At the r²SCAN level, a-HfO2 with a crystalline TiN metal gate, interfacial oxygen 2 nm⁻² (remark: a learned potential made the glass) shows a work function of the parted electrode of 4.627 eV and a unrelaxed work of separation of 3.225 J/m².